TPSS run on (11-20) trigonal Zn3S2Se surface (P3m1, trigonal), 3.9 Å film finished: calculated E_g = 3.0 eV